DFT results

## As vacancy with 2 added H near the interface of Al2O3 on As-terminated In0.5Ga0.5As(001), interface 1 (Al2O3 on the upper As-terminated In0.5Ga0.5As(001) face), 1.1 Å into the In0.5Ga0.5As
HSE06 results
remark: one site in one model; not checked against measurements
binding energy (positive if bound) relative to 2 separate atoms of interstitial H 9.1 Å into the In0.5Ga0.5As (Fermi level at the VBM of In0.5Ga0.5As): 1.27 eV
binding energy (positive if bound) relative to 2 separate atoms of interstitial H 9.1 Å into the In0.5Ga0.5As (Fermi level at mid-gap of In0.5Ga0.5As): 2.12 eV
binding energy (positive if bound) relative to 2 separate atoms of interstitial H 9.1 Å into the In0.5Ga0.5As (Fermi level at the CBM of In0.5Ga0.5As): 2.64 eV

## InGaZnO4 (amorphous, surface OH: 6.9 nm⁻²), band of the Ga-O stretch of O bonded to Ga and Si (one mode per cell) at the reacting site after the step O-Si(SiCl3)Cl2* + H2O → O-Si(SiCl3)Cl(OH)* + HCl (earlier: Si2Cl6 binds at O-H and loses Cl as HCl; SiCl3 = trichlorosilyl), 1.2 nm² supercell
rev-vdW-DF2 results
remark: one small patch, and a learned potential made the glass; the product may have lower forms
mean bond length ⟨r⟩ of the stretching bonds: 1.813 Å

## C in place of Si at the MoSi2(110) (tetragonal) / TiN(111) (N-terminated) coincidence interface, 1 solute per 0.71 nm², 4:9 surface unit cell match, twist angle 0.1°, TiN strain 0.9% and 0.6%
RPBE results
remark: the same calculation in r2SCAN missed its lab check; an idealized interface, with no sites tried inside the TiN; the fracture surfaces are metastable
Rice-Wang change in cleavage work per impurity atom (negative when embrittling), impurity left on the TiN side of the cleaved interface: 0.09 eV

## pristine Co(0001), O atom (bonded to C, and to 3 Co of the surface) of intact adsorbed butanal, adsorption density 1.19 nm⁻²
PBEsol ΔSCF on r²SCAN+rVV10 geometries results
remark: not checked against measurements
core-level O 1s binding-energy shift (relative to O bonded to C in gaseous butanal, after adding the adsorbate-free surface's work function): -1.57 eV

## amorphous HfO2 with 6.7 OH per nm², band of the O-H stretch of hydrogen-bonded OH bonded to two Hf (one mode per cell) at the reacting site before the step O-H* + MoO2Cl2 → O-MoO2Cl* + HCl, 1.2 nm² cell
r²SCAN+rVV10 results
remark: one small patch, and a learned potential made the glass
mean bond length ⟨r⟩ of the stretching bonds: 0.978 Å
Cartesian harmonic force constant k coupling the two atoms along their bond: 43.0 eV/Å²
H···O hydrogen-bond length: 2.18 Å

## hydrogen-passivated germanium (110) surface, reaction Si2H6(g) + H* → Si2H5* + H2(g) (exchange with a surface group; the molecule's Si atom gives one of its own H atoms to the leaving group, and takes the surface's) at a surface Ge atom, surface cell area 1.36 nm²
RPBE//r²SCAN+rVV10 results
remark: not checked against measurements
energy barrier measured from the adsorbed state: 2.08 eV
TS energy vs. separated reactants: 2.21 eV
ΔE‡_rev (adsorbed products): 2.16 eV
overall energy barrier including desorption (largest rise from any state to a later one): 2.21 eV

## rutile SnO2 in P42/mnm, Al on Sn's site next to N on O's site, charge -1, spin 1/2, about C2v symmetry
r²SCAN on HSE06 geometries results
total spin population on the Al atoms: -0.01 electrons
total spin population on the N atoms: 0.92 electrons
total spin population on the O atoms: 0.10 electrons
total spin population on the Sn atoms: -0.01 electrons

## HZO in Pc, complex formed by Ga on the Hf site and a vacant O site (GaHf–VO), at an O site coordinated by 2 Hf and 1 Zr (mean distance 2.11 Å), magnetic moment 1 μB in charge state -2 and 0 μB in charge state -3
r2SCAN results
remark: it has rearranged away from the named sites
configuration-coordinate difference ΔQ between the q = -2 and q = -3 equilibrium geometries: 3.25 amu^½ Å
max. atomic displacement, -2/-3: 0.30 Å

## amorphous In-Zn oxide (In:Zn = 5:1), O atom (bonded to 3 In and 1 Zn at 2.02 to 2.32 Å), defect-free, quenched sample 5
HSE06 on r²SCAN geometries results
remark: such values missed their lab check; a learned potential made the glass
¹⁷O C_Q: -1.84 MHz

## β-PbF2(111), reaction Pb(C2H5)* + F* + Zn(C2H5)2(g) → Pb(C2H5)2* + ZnF(C2H5)(g) at a top Pb atom (originally bonded to 7 F), 1.35 nm² cell
HSE06-D3(BJ)//r²SCAN+rVV10 results
remark: not checked against measurements; a state may be metastable; includes a rearrangement of the surface; may include a rearrangement of the surface
ligand-uptake reaction energy: 0.74 eV

## bixbyite yttria, complex formed by Al on the Y site and F on the O site (AlY–FO), lowest-energy structure taken separately for each charge
DD-r²SCAN results
remark: the supercell may bias an open shell's anisotropy; not checked against measurements
P_min (q = 0), lowest principal value of the elastic dipole tensor Pij (P > 0 for expansion): -13.4 eV
middle principal value of the elastic dipole tensor Pij at q = 0 (positive = expands the crystal): -9.8 eV
largest eigenvalue of the defect force-dipole tensor at charge 0 (positive when the defect expands the lattice): -7.8 eV

## bare 2×2 adatom–rest-atom reconstructed (111) face of Si, O atom (in C2H4O2; bonded to H and C) of reacted acetic acid (inserted into a surface Si-Si bond), adsorption density 0.65 nm⁻²
r²SCAN ΔSCF on r²SCAN+rVV10 geometries results
remark: the real surface's full reconstruction is left out; other products may be lower
O 1s BE (vs. E_vac of the adsorbate-free surface, one-point calibration to experiment): 536.65 eV

## tungsten on the Al sublattice at the Σ5 (310)[001] symmetric tilt grain boundary in L1₂-ordered Al3Sc, solute coverage of 0.95 nm⁻²
LAK + Landauer transport results
remark: the same calculation in r2SCAN missed its lab check on pure metals' clean boundaries; may not be converged
increase in resistance-area product over the clean boundary: 0.1 fΩ m²
area-specific resistance: 1.91 fΩ m²
mean electron reflectivity: 52.5 %
G/A (Landauer): 0.2743 ×10¹⁵ S/m²

## alpha-quartz silica in P3221, complex formed by C on the O site and a Cu interstitial (C_{O}–Cu_{i}), charge +2, spin 1/2, about C1 symmetry, nucleus: O with 2 Si at 1.60 to 1.61 Å, 2.67 Å from the atom with the most spin
r²SCAN on HSE06 geometries results
remark: may be spin-contaminated; in a test radical the isotropic part was over 25% off the all-electron value
Fermi contact hyperfine coupling a_iso of ¹⁷O: -25.3 MHz
axial component of the ¹⁷O hyperfine tensor, (A∥ − A_iso)/2: -5.43 MHz

## HCOOH* → HCOO* + H* on Ir(211) precovered with 1.6 hfac nm⁻², 1.82 nm² cell, hfac: hexafluoroacetylacetonate
optB88-vdW//rev-vdW-DF2 results
remark: the same calculation in rev-vdW-DF2 missed its lab check on clean surfaces' barriers; any barrier to entering the layer is left out
transition-state energy relative to the gas-phase reactant: -1.05 eV

## In-Ga-Zn oxide (amorphous, 2:3:1 metal atomic ratio), O atom (neighbours Ga at 1.80 Å (which has 4 O), Ga at 1.85 Å (4 O), In at 2.28 Å (5 O); 3.38 Å from the defect) at an O vacancy (charge +2; the missing O was bonded to 1 In and 2 Ga; nearest metals Ga at 2.4 Å, In at 2.5 Å, Ga at 3.4 Å, In at 3.4 Å and Ga at 3.4 Å)
LAK with a full core hole on r²SCAN geometries results
remark: such values missed their lab check; a learned potential made the glass; includes a lasting rearrangement of the glass
oxygen K-edge absorption threshold shift ΔE relative to the same atom in the absence of the defect: 0.29 eV
ΔE_centroid (O K-edge XAS, relative to the same atom without the defect): 0.23 eV

## reaction Mo(CH2CHCH2)Cp(CO)2* → Mo(CH2CHCH2)(CO)2* + (Cp)* on Mo(110) precovered with 1.1 (Cp) per nm², 1.75 nm² surface supercell
harmonic transition-state theory on optB88-vdW//rev-vdW-DF2 results
remark: the same calculation in rev-vdW-DF2 missed its lab check on clean surfaces' barriers; it may split as it lands; the saddle has no imaginary mode on a rigid slab; a lower path may have been missed; DFT didn't follow the whole path; may be too fast, as any rise to the separated fragments isn't counted
log₁₀ of the forward rate constant kf (s⁻¹) at 200 °C: -6.1
log₁₀ of the forward rate constant kf (s⁻¹) at 300 °C: -2.8
log₁₀ of the forward rate constant kf (s⁻¹) at 400 °C: -0.4

## bare Cu(111), C atom (in C4H10AlO; bonded to 3 H and Al) of the adsorbed product of the step AlMe2(OiPr) → AlMe(OiPr)* + Me*, coverage 1.14 per nm²
PBEsol ΔSCF on r²SCAN+rVV10 geometries results
remark: not checked against measurements; the product may have lower forms; the hole is probably overscreened in this small cell
ΔBE (C 1s, adsorbate-free surface WF added) vs. C bonded to 3 H and Al in the gas-phase DMAI monomer, AlMe2(OiPr): -1.03 eV

## bare (100) face of TiN, In atom (bonded to 3 Cl) of intact adsorbed InCl3, adsorption density 0.86 nm⁻²
PBEsol ΔSCF on r²SCAN+rVV10 geometries results
remark: its lab check passed, but had no case like this; partly dissociated, with a bond stretched by over 18%; its calibration, in a metal, may not carry over; a charge-transfer final state, so the main line may lie higher
In 3d5/2 BE (vs. EF, one-point calibration to experiment): 445.03 eV

## the gas-phase ion-pair formation e⁻ + La(OH)(OiPr)2 → La(OH)(OiPr)⁺ + OiPr⁻ + e⁻
B2GP-PLYP-D3(BJ)//ωB97X-D3(BJ) results
remark: not checked against measurements
thermochemical threshold Eth(0 K): 7.78 eV

## single Ag adatom on bare CoSi2(111), ending in a Si-Co-Si trilayer
transition-state theory on RPBE with r²SCAN+rVV10's prefactor results
remark: the same calculation in r2SCAN+rVV10 missed its lab check on barriers
site-to-site jump frequency per path along the easiest direction at 25 °C: 7.2e+06 s⁻¹
site-to-site jump frequency per path along the easiest direction at 100 °C: 1e+08 s⁻¹
site-to-site jump frequency per path along the easiest direction at 250 °C: 2.1e+09 s⁻¹
site-to-site jump frequency per path along the easiest direction at 400 °C: 1.1e+10 s⁻¹

## clean, dimerized Si0.5Ge0.5(100) with p(2x2) dimer buckling, C atom (in CH3; bonded to 3 H, and to Si of the surface) of reacted AlMe2(OiPr) (split into C4H10AlO (on Ge and Si) and CH3 (on Si)), adsorption density 0.82 nm⁻²
HSE06 ΔSCF on r²SCAN+rVV10 geometries results
remark: not checked against measurements; one random arrangement of the alloy; other products may be lower
C 1s BE shift from the gas-phase DMAI value for C with bonds to 3 H and Al: -0.70 eV

## hydroxylated hexagonal-phase La2O3 (0001) (OH coverage = 10.0 nm⁻²), reaction O-H* + Ta(NMe2)5 → O-Ta(NMe2)4* + HNMe2 (first ligand exchange), surface cell area 1.20 nm²
ωB97M-V//r²SCAN+rVV10 results
remark: not checked against measurements
adsorption energy before reaction, E(adsorbed) − E(separated): -1.36 eV
energy of reaction between isolated reactants and isolated products: -1.74 eV
reaction energy for the lowest-energy site found, between separated reactants and separated products: -1.89 eV
ΔE_rxn from the separated reactants to the adsorbed products, prior to desorption: -2.11 eV
desorption energy of the gas-phase product: 0.37 eV

## gas-phase acac-for-silyl exchange Pt(acac)2 + SiHCl3 → Pt(SiCl3)(acac) + Hacac, Hacac: acetylacetone (enol), acac: acetylacetonate
PBE0-D3(BJ)//ωB97X-D3(BJ) results
remark: not checked against measurements; an atom bridges the metal and another atom in the product
298 K reaction enthalpy: 32.3 kJ/mol